Relaxed structures from a DFT study of CoCp2 adsorbed on bare Ni(111)

They can include metastable forms and reference structures, such as a clean host or a free molecule. Learned potentials proposed many of the starting structures, and made any amorphous part.

A slab (C10CoH10Ni64, net moment 47.9 μB), relaxed in r2SCAN+rVV10 with the first 32 atoms held:
85
Lattice="9.8011 0 0 -4.9006 8.488 0 0 0 27" pbc="T T F"
Ni 0 1.415 5
Ni 2.45 1.415 5
Ni 4.901 1.415 5
Ni 7.351 1.415 5
Ni -1.225 3.537 5
Ni 1.225 3.537 5
Ni 3.675 3.537 5
Ni 6.126 3.537 5
Ni -2.45 5.659 5
Ni 0 5.659 5
Ni 2.45 5.659 5
Ni 4.901 5.659 5
Ni -3.675 7.781 5
Ni -1.225 7.781 5
Ni 1.225 7.781 5
Ni 3.675 7.781 5
Ni 1.225 0.707 7.001
Ni 3.675 0.707 7.001
Ni 6.126 0.707 7.001
Ni 8.576 0.707 7.001
Ni 0 2.829 7.001
Ni 2.45 2.829 7.001
Ni 4.901 2.829 7.001
Ni 7.351 2.829 7.001
Ni -1.225 4.951 7.001
Ni 1.225 4.951 7.001
Ni 3.675 4.951 7.001
Ni 6.126 4.951 7.001
Ni -2.45 7.073 7.001
Ni 0 7.073 7.001
Ni 2.45 7.073 7.001
Ni 4.901 7.073 7.001
Ni 0.013 0.002 8.988
Ni -1.209 2.134 9.003
Ni 1.234 2.132 8.996
Ni 3.683 2.118 8.984
Ni 6.14 2.117 8.983
Ni -2.419 4.228 9.006
Ni 0.01 4.238 9.028
Ni 2.446 4.232 8.995
Ni 4.912 4.239 8.98
Ni -1.196 6.347 9.005
Ni 1.223 6.347 9.003
Ni -3.654 6.354 8.991
Ni 3.68 6.354 8.988
Ni -2.441 8.482 8.979
Ni 0.012 8.479 8.983
Ni 2.465 8.48 8.976
Ni -2.458 5.664 10.949
Ni 0.017 1.371 10.953
Ni 2.484 1.389 10.959
Ni 4.918 1.406 10.977
Ni 7.348 1.387 10.956
Ni 1.271 3.511 11.039
Ni 3.716 3.521 10.958
Ni 6.119 3.517 10.957
Ni 4.919 5.649 10.973
Ni 2.497 5.668 10.952
Ni -3.657 7.771 10.973
Ni -1.212 7.798 10.956
Ni 1.248 7.8 10.955
Ni 3.696 7.77 10.97
Ni -1.235 3.504 11.085
Ni 0.024 5.685 11.086
C 1.022 3.687 13.095
C 0.835 5.137 13.131
C -0.308 3.086 13.155
C -1.298 4.144 13.18
C -0.589 5.421 13.167
H -0.504 2.038 13.342
H 1.623 5.855 13.32
H 1.93 3.184 13.398
H 7.455 4.024 13.414
H -1.038 6.377 13.397
Co -0.045 4.303 14.839
H -0.029 2.02 16.523
C -0.015 3.099 16.535
H 2.168 3.577 16.468
C 1.146 3.921 16.509
C 0.72 5.28 16.506
H 1.363 6.146 16.465
H -1.328 6.18 16.547
H 7.611 3.629 16.575
C -1.16 3.952 16.565
C -0.706 5.299 16.55

A slab (C10CoH10Ni64, net moment 47.9 μB), relaxed in r2SCAN+rVV10 with the first 32 atoms held:
85
Lattice="9.8011 0 0 -4.9006 8.488 0 0 0 27" pbc="T T F"
Ni 0 1.415 5
Ni 2.45 1.415 5
Ni 4.901 1.415 5
Ni 7.351 1.415 5
Ni -1.225 3.537 5
Ni 1.225 3.537 5
Ni 3.675 3.537 5
Ni 6.126 3.537 5
Ni -2.45 5.659 5
Ni 0 5.659 5
Ni 2.45 5.659 5
Ni 4.901 5.659 5
Ni -3.675 7.781 5
Ni -1.225 7.781 5
Ni 1.225 7.781 5
Ni 3.675 7.781 5
Ni 1.225 0.707 7.001
Ni 3.675 0.707 7.001
Ni 6.126 0.707 7.001
Ni 8.576 0.707 7.001
Ni 0 2.829 7.001
Ni 2.45 2.829 7.001
Ni 4.901 2.829 7.001
Ni 7.351 2.829 7.001
Ni -1.225 4.951 7.001
Ni 1.225 4.951 7.001
Ni 3.675 4.951 7.001
Ni 6.126 4.951 7.001
Ni -2.45 7.073 7.001
Ni 0 7.073 7.001
Ni 2.45 7.073 7.001
Ni 4.901 7.073 7.001
Ni 0.011 0.011 9.004
Ni 7.368 0.015 9.004
Ni -1.213 2.114 9.025
Ni 1.219 2.105 9.006
Ni 3.687 2.116 8.978
Ni 6.152 2.11 8.996
Ni -2.427 4.225 8.997
Ni -0.005 4.221 9.002
Ni 2.456 4.231 8.986
Ni 4.924 4.23 8.994
Ni -3.664 6.357 8.979
Ni -1.212 6.354 8.984
Ni 1.24 6.356 8.978
Ni 3.689 6.367 8.988
Ni -2.44 8.481 8.985
Ni 0.016 8.481 8.982
Ni 1.278 3.535 10.949
Ni 3.703 7.734 10.949
Ni 2.498 1.39 10.96
Ni 4.896 1.391 10.955
Ni 3.697 3.523 10.973
Ni 6.121 3.538 10.962
Ni 2.474 5.644 10.973
Ni 4.924 5.643 10.974
Ni -2.432 5.669 10.958
Ni 0.029 5.667 10.956
Ni -3.63 7.749 10.959
Ni 1.229 7.748 10.954
Ni -1.201 7.765 10.978
Ni 0.055 1.382 11.09
Ni 7.343 1.384 11.051
Ni -1.198 3.553 11.052
C 7.69 1.221 13.133
C 7.536 2.668 13.084
C -0.942 3.275 13.133
C 9.12 0.933 13.187
C 0.035 2.19 13.194
H 6.606 3.198 13.259
H 6.909 0.516 13.379
H 1.086 2.317 13.411
H -0.738 4.302 13.4
H 4.646 8.45 13.397
Co 8.554 2.073 14.838
H 6.627 3.421 16.43
H 6.653 0.728 16.465
C 7.519 1.371 16.506
C 7.505 2.796 16.487
C -0.946 3.249 16.53
H -0.622 4.278 16.511
C 8.876 0.944 16.562
C -0.099 2.104 16.575
H 0.98 2.114 16.597
H 4.319 8.409 16.573

A slab (C10CoH10Ni64, net moment 49.8 μB), relaxed in r2SCAN+rVV10 with the first 32 atoms held:
85
Lattice="9.8011 0 0 -4.9006 8.488 0 0 0 27" pbc="T T F"
Ni 0 1.415 5
Ni 2.45 1.415 5
Ni 4.901 1.415 5
Ni 7.351 1.415 5
Ni -1.225 3.537 5
Ni 1.225 3.537 5
Ni 3.675 3.537 5
Ni 6.126 3.537 5
Ni -2.45 5.659 5
Ni 0 5.659 5
Ni 2.45 5.659 5
Ni 4.901 5.659 5
Ni -3.675 7.781 5
Ni -1.225 7.781 5
Ni 1.225 7.781 5
Ni 3.675 7.781 5
Ni 1.225 0.707 7.001
Ni 3.675 0.707 7.001
Ni 6.126 0.707 7.001
Ni 8.576 0.707 7.001
Ni 0 2.829 7.001
Ni 2.45 2.829 7.001
Ni 4.901 2.829 7.001
Ni 7.351 2.829 7.001
Ni -1.225 4.951 7.001
Ni 1.225 4.951 7.001
Ni 3.675 4.951 7.001
Ni 6.126 4.951 7.001
Ni -2.45 7.073 7.001
Ni 0 7.073 7.001
Ni 2.45 7.073 7.001
Ni 4.901 7.073 7.001
Ni -1.212 2.114 8.975
Ni 1.238 2.122 8.987
Ni 3.686 2.115 8.976
Ni 6.138 2.112 8.981
Ni -2.436 4.237 8.981
Ni 4.913 4.237 8.983
Ni 0.015 4.258 9.008
Ni 2.464 4.254 9.009
Ni 3.673 6.349 9.009
Ni -3.664 6.36 8.976
Ni -1.202 6.356 8.997
Ni 1.241 6.357 9.015
Ni -4.894 8.476 8.987
Ni -2.427 8.474 8.997
Ni 0.02 8.473 8.996
Ni 2.446 8.467 9.008
Ni 1.251 3.491 10.948
Ni 3.727 7.78 10.948
Ni 0.022 1.402 10.972
Ni 2.471 1.402 10.974
Ni 4.916 1.431 10.954
Ni 7.379 1.425 10.954
Ni -1.22 3.506 10.954
Ni 3.721 3.503 10.96
Ni 6.151 3.521 10.976
Ni -2.457 5.636 10.954
Ni -0.007 5.638 11.047
Ni 4.952 5.636 10.96
Ni -3.655 7.768 10.974
Ni -1.233 7.785 10.972
Ni 1.239 7.797 11.046
Ni 2.515 5.621 11.104
C 0.223 6.939 12.9
C 1.816 5.187 13.141
C 0.385 5.485 13.104
C 2.539 6.447 13.142
C 1.56 7.533 13.103
H -0.689 7.462 13.177
H 6.665 0.075 13.36
H 2.234 4.226 13.407
H -0.401 4.788 13.361
H 3.579 6.572 13.407
Co 1.211 6.372 14.764
H 5.547 0.185 16.309
H -1.167 6.686 16.282
H 0.169 4.348 16.43
C 0.612 5.332 16.448
C -0.098 6.571 16.375
C 0.858 7.617 16.388
C 2.003 5.62 16.548
C 2.16 7.03 16.489
H 3.096 7.567 16.508
H 2.799 4.892 16.603

A slab (C10CoH10Ni64, net moment 49.6 μB), relaxed in r2SCAN+rVV10 with the first 32 atoms held:
85
Lattice="9.8011 0 0 -4.9006 8.488 0 0 0 27" pbc="T T F"
Ni 0 1.415 5
Ni 2.45 1.415 5
Ni 4.901 1.415 5
Ni 7.351 1.415 5
Ni -1.225 3.537 5
Ni 1.225 3.537 5
Ni 3.675 3.537 5
Ni 6.126 3.537 5
Ni -2.45 5.659 5
Ni 0 5.659 5
Ni 2.45 5.659 5
Ni 4.901 5.659 5
Ni -3.675 7.781 5
Ni -1.225 7.781 5
Ni 1.225 7.781 5
Ni 3.675 7.781 5
Ni 1.225 0.707 7.001
Ni 3.675 0.707 7.001
Ni 6.126 0.707 7.001
Ni 8.576 0.707 7.001
Ni 0 2.829 7.001
Ni 2.45 2.829 7.001
Ni 4.901 2.829 7.001
Ni 7.351 2.829 7.001
Ni -1.225 4.951 7.001
Ni 1.225 4.951 7.001
Ni 3.675 4.951 7.001
Ni 6.126 4.951 7.001
Ni -2.45 7.073 7.001
Ni 0 7.073 7.001
Ni 2.45 7.073 7.001
Ni 4.901 7.073 7.001
Ni -1.213 2.115 8.99
Ni 1.239 2.115 8.989
Ni 3.689 2.115 8.993
Ni 6.138 2.115 8.994
Ni -2.439 4.237 8.992
Ni 0.013 4.237 8.99
Ni 2.465 4.237 8.992
Ni 4.914 4.236 8.995
Ni -3.663 6.357 8.992
Ni -1.213 6.359 8.995
Ni 1.238 6.359 8.996
Ni 3.689 6.357 8.992
Ni -4.888 8.48 8.988
Ni -2.437 8.48 8.991
Ni 0.013 8.481 8.995
Ni 2.463 8.481 8.993
Ni 0.02 1.404 10.967
Ni 2.471 1.403 10.976
Ni 4.92 1.403 10.985
Ni 7.371 1.403 10.978
Ni -1.206 3.525 10.968
Ni 1.246 3.525 10.967
Ni 3.695 3.524 10.982
Ni 6.146 3.524 10.983
Ni -2.43 5.646 10.983
Ni 0.02 5.647 10.982
Ni 2.471 5.647 10.983
Ni 4.921 5.647 10.982
Ni -3.654 7.768 10.968
Ni -1.205 7.769 10.982
Ni 1.246 7.769 10.983
Ni 3.695 7.768 10.969
H -3.42 8.351 13.544
H 3.702 8.422 13.548
H 1.546 3.035 13.557
H -1.133 3.102 13.583
C 0.931 3.096 14.447
C -4.045 8.308 14.428
C 4.326 8.345 14.431
C -0.499 3.132 14.461
Co 0.185 1.469 15.443
C 1.387 3.103 15.79
C -0.927 3.16 15.813
C -3.601 8.258 15.775
C 3.886 8.319 15.779
H 2.416 3.048 16.11
H -2.573 8.255 16.103
H 2.86 8.371 16.111
H 7.85 3.155 16.153
C 0.237 3.106 16.64
C -4.756 8.302 16.615
H 0.247 3.071 17.719
H -4.755 8.322 17.695

A slab (C10CoH10Ni64, net moment 50.1 μB), relaxed in r2SCAN+rVV10 with the first 32 atoms held:
85
Lattice="9.8011 0 0 -4.9006 8.488 0 0 0 27" pbc="T T F"
Ni 0 1.415 5
Ni 2.45 1.415 5
Ni 4.901 1.415 5
Ni 7.351 1.415 5
Ni -1.225 3.537 5
Ni 1.225 3.537 5
Ni 3.675 3.537 5
Ni 6.126 3.537 5
Ni -2.45 5.659 5
Ni 0 5.659 5
Ni 2.45 5.659 5
Ni 4.901 5.659 5
Ni -3.675 7.781 5
Ni -1.225 7.781 5
Ni 1.225 7.781 5
Ni 3.675 7.781 5
Ni 1.225 0.707 7.001
Ni 3.675 0.707 7.001
Ni 6.126 0.707 7.001
Ni 8.576 0.707 7.001
Ni 0 2.829 7.001
Ni 2.45 2.829 7.001
Ni 4.901 2.829 7.001
Ni 7.351 2.829 7.001
Ni -1.225 4.951 7.001
Ni 1.225 4.951 7.001
Ni 3.675 4.951 7.001
Ni 6.126 4.951 7.001
Ni -2.45 7.073 7.001
Ni 0 7.073 7.001
Ni 2.45 7.073 7.001
Ni 4.901 7.073 7.001
Ni 2.474 -0.001 8.994
Ni -1.22 2.12 8.969
Ni 1.245 2.116 8.978
Ni 3.689 2.111 9.026
Ni 6.123 2.115 8.994
Ni -2.443 4.247 8.993
Ni 0.022 4.238 8.995
Ni 2.488 4.215 9.03
Ni 4.906 4.223 9.005
Ni 1.245 6.35 8.985
Ni -3.661 6.361 8.974
Ni -1.219 6.379 9.027
Ni 3.686 6.352 8.982
Ni -4.885 8.478 8.975
Ni 0.007 8.486 8.99
Ni 2.456 8.48 8.978
Ni -0.036 1.407 10.934
Ni 4.911 5.678 10.946
Ni -3.689 7.771 10.936
Ni 2.376 1.401 11.012
Ni 4.995 1.38 11.04
Ni 7.399 1.398 10.957
Ni -1.197 3.526 10.961
Ni 1.22 3.537 10.975
Ni 6.19 3.519 10.98
Ni 0.032 5.641 10.969
Ni 2.478 5.648 10.994
Ni -2.442 5.651 11.01
Ni 1.285 7.738 10.95
Ni -1.173 7.8 11.045
Ni 3.689 7.771 10.966
Ni 3.747 3.508 11.178
C 3.894 0.259 12.925
C 2.503 0.691 12.908
C 2.461 2.131 12.907
Co 5.125 4.591 12.947
C 4.72 1.452 12.991
C 3.841 2.641 13.013
H -2.211 6.245 13.103
H 1.683 0.067 13.243
H 1.61 2.7 13.271
H -0.678 7.815 13.379
H 5.686 1.456 13.484
C -2.939 5.7 13.7
H 3.968 3.344 13.859
H -1.939 3.722 13.965
H 5.213 7.192 14.049
C 7.034 4.376 14.197
C 5.636 6.215 14.227
C 5.947 4.091 15.042
C 5.074 5.215 15.06
H 5.775 3.154 15.552
H 4.158 5.304 15.624

The free adsorbate (C10CoH10, net moment 3 μB), relaxed in r2SCAN+rVV10:
21
C10CoH10
Co 0.001 -0.001 0.001
C -2.094 -0.83 -0.179
C -1.372 -1.418 0.895
C -0.265 -2.123 0.338
C -0.314 -1.963 -1.074
C -1.444 -1.17 -1.387
H -2.979 -0.217 -0.086
H -1.631 -1.366 1.941
H 0.463 -2.701 0.887
H 0.394 -2.366 -1.782
H -1.733 -0.845 -2.375
C 0.311 1.967 1.068
C 1.438 1.176 1.391
C 2.094 0.828 0.186
C 1.376 1.412 -0.893
C 0.268 2.121 -0.345
H -0.4 2.374 1.771
H 1.724 0.856 2.381
H 2.979 0.216 0.1
H 1.641 1.355 -1.938
H -0.458 2.695 -0.9

A slab (C10CoH10Ni64, net moment 37.5 μB), relaxed in rev-vdW-DF2 with the first 32 atoms held:
85
Lattice="9.8913 0 0 -4.9457 8.5661 0 0 0 27.2484" pbc="T T F"
Ni 0 1.428 5.046
Ni 2.472 1.428 5.046
Ni 4.946 1.428 5.046
Ni 7.419 1.428 5.046
Ni -1.236 3.57 5.046
Ni 1.236 3.57 5.046
Ni 3.709 3.57 5.046
Ni 6.182 3.57 5.046
Ni -2.473 5.711 5.046
Ni 0 5.711 5.046
Ni 2.473 5.711 5.046
Ni 4.946 5.711 5.046
Ni -3.709 7.853 5.046
Ni -1.236 7.853 5.046
Ni 1.236 7.853 5.046
Ni 3.709 7.853 5.046
Ni 1.236 0.714 7.065
Ni 3.709 0.714 7.065
Ni 6.182 0.714 7.065
Ni 8.655 0.714 7.065
Ni 0 2.855 7.065
Ni 2.472 2.855 7.065
Ni 4.946 2.855 7.065
Ni 7.419 2.855 7.065
Ni -1.236 4.997 7.065
Ni 1.236 4.997 7.065
Ni 3.709 4.997 7.065
Ni 6.182 4.997 7.065
Ni -2.473 7.138 7.065
Ni 0 7.138 7.065
Ni 2.473 7.138 7.065
Ni 4.946 7.138 7.065
Ni 4.954 0.003 9.076
Ni 1.244 2.136 9.067
Ni 3.706 2.127 9.098
Ni 6.181 2.139 9.07
Ni -1.237 2.151 9.066
Ni -2.47 4.286 9.073
Ni 0.002 4.282 9.075
Ni 2.495 4.262 9.096
Ni 4.94 4.265 9.113
Ni -3.705 6.418 9.085
Ni -1.217 6.448 9.073
Ni 1.251 6.412 9.069
Ni 3.718 6.412 9.075
Ni -4.932 8.556 9.078
Ni -2.464 8.562 9.095
Ni 2.485 8.565 9.068
Ni -0.053 1.425 11.041
Ni 1.284 7.822 11.046
Ni 2.364 1.412 11.13
Ni 5.016 1.43 11.103
Ni 7.441 1.423 11.057
Ni -1.236 3.575 11.104
Ni 1.207 3.582 11.053
Ni 6.219 3.588 11.116
Ni -2.432 5.719 11.068
Ni 0.018 5.71 11.061
Ni 2.494 5.692 11.076
Ni 4.95 5.689 11.14
Ni -3.732 7.81 11.102
Ni 3.714 7.829 11.074
Ni -1.193 7.866 11.143
Ni 3.721 3.522 11.214
C 3.948 0.13 13.007
C 2.527 0.473 13.024
C 4.694 1.384 13.046
C 3.732 2.489 13.048
Co 6.352 5.089 12.953
C 2.401 1.906 13.086
H -3.206 8.344 13.318
H 1.513 2.438 13.432
H 5.685 1.445 13.496
H 3.956 3.466 13.479
H -0.579 7.794 13.46
H -1.449 3.893 14.428
H -1.627 6.584 14.409
C -2.36 4.474 14.537
C -2.459 5.898 14.51
C 6.053 6.254 14.641
C 6.21 3.952 14.688
H 5.633 7.256 14.658
H 5.948 2.902 14.752
C 5.299 5.049 14.752
H 4.218 4.993 14.861

A slab (C10CoH10Ni64, net moment 41.4 μB), relaxed in vdW-DF2 with the first 32 atoms held:
85
Lattice="10.2343 0 0 -5.1172 8.8632 0 0 0 28.1934" pbc="T T F"
Ni 0 1.478 5.221
Ni 2.558 1.478 5.221
Ni 5.118 1.478 5.221
Ni 7.676 1.478 5.221
Ni -1.279 3.693 5.221
Ni 1.279 3.693 5.221
Ni 3.837 3.693 5.221
Ni 6.397 3.693 5.221
Ni -2.558 5.909 5.221
Ni 0 5.909 5.221
Ni 2.558 5.909 5.221
Ni 5.118 5.909 5.221
Ni -3.837 8.125 5.221
Ni -1.279 8.125 5.221
Ni 1.279 8.125 5.221
Ni 3.837 8.125 5.221
Ni 1.279 0.738 7.31
Ni 3.837 0.738 7.31
Ni 6.397 0.738 7.31
Ni 8.955 0.738 7.31
Ni 0 2.954 7.31
Ni 2.558 2.954 7.31
Ni 5.118 2.954 7.31
Ni 7.676 2.954 7.31
Ni -1.279 5.17 7.31
Ni 1.279 5.17 7.31
Ni 3.837 5.17 7.31
Ni 6.397 5.17 7.31
Ni -2.558 7.386 7.31
Ni 0 7.386 7.31
Ni 2.558 7.386 7.31
Ni 5.118 7.386 7.31
Ni 2.573 0.005 9.426
Ni 5.106 0.006 9.426
Ni -1.283 2.222 9.376
Ni 1.295 2.207 9.395
Ni 3.84 2.2 9.425
Ni 6.375 2.196 9.402
Ni -2.56 4.432 9.383
Ni -0.007 4.431 9.376
Ni 2.569 4.423 9.382
Ni 5.126 4.427 9.399
Ni -3.83 6.641 9.399
Ni 1.283 6.643 9.374
Ni 3.85 6.64 9.39
Ni -1.273 6.675 9.402
Ni -5.105 8.858 9.382
Ni 2.564 8.861 9.374
Ni -0.035 1.484 11.428
Ni 7.698 1.468 11.43
Ni 1.256 3.72 11.428
Ni 3.837 3.733 11.44
Ni 0.019 5.893 11.43
Ni -3.873 8.105 11.44
Ni 1.328 8.096 11.413
Ni 2.484 1.52 11.548
Ni -1.278 3.692 11.475
Ni 6.424 3.671 11.48
Ni -2.526 5.896 11.479
Ni 2.571 5.91 11.451
Ni 3.843 8.113 11.451
Ni 5.148 1.485 11.583
Ni 5.119 5.907 11.554
Ni -1.27 8.094 11.583
Co 6.528 5.095 13.379
C 4.986 0.921 13.7
C 2.701 1.393 13.683
C 4.022 1.973 13.719
C -0.86 8.518 13.701
C -2.253 8.824 13.719
H 4.226 3.013 13.906
H -3.05 8.125 13.907
H 6.021 1.013 13.993
H 1.805 1.909 14
H -0.419 7.577 13.993
H -1.553 3.843 15.041
C -2.479 4.381 15.165
H 6.236 2.749 15.261
C 6.456 3.802 15.264
C -2.62 5.797 15.26
H -1.814 6.51 15.254
C 5.509 4.861 15.407
C 6.225 6.095 15.405
H 4.44 4.756 15.51
H 5.787 7.076 15.507
